First-principles data

ordered K0.5Na0.5Au(110) slab (P4/mmm, #123), thickness t = 10.7 Å
functional: RPBE
work function: 2.53 eV

ordered Sn0.5Ge0.25Si0.25 (P3m1, #156), point defect As_{Sn} (site 3 of 4), 1 out of 16
functional: GGA-PBEsol
density of states within about 0.4 eV of the Fermi level: 0.174 states/eV per atom

beta-gallium nitride(110) slab, thickness t = 7.9 Å
functional: HSE06@PBE
computed band gap: 2.73 eV
measured: bulk GaN (zinc blende, F-43m): band gap 3.28 eV (direct)

PdGa5 intermetallic (I4/mcm, #140)
functional: RPBE
remark: doubtful
density of states within about 0.4 eV of the Fermi level: 0.238 states/eV per atom

L10 AgAu (P4/mmm, #123)
functional: GGA-PBE
lattice constant a: 2.909 Å
lattice constant c: 4.209 Å
density: 14.21 g/cm³
mean distance to the nearest neighbour: 2.909 Å
shortest distance between two atoms: 2.909 Å

fluorite-type ScH2 (Fm-3m), (110) surface, 10.0 Å film
functional: r²SCAN
distance between the film's outermost nuclei: 8.687 Å
shortest distance between two atoms: 1.951 Å

In2SeS (P-3m1), sheet, 3 layers
functional: HSE06@PBE
computed band gap: 1.56 eV

lutetium nickel borocarbide(100) slab (I4/mmm, #139), thickness t = 5.1 Å
functional: GGA-PBEsol
density of states within about 0.2 eV of the Fermi level: 0.519 states/eV per atom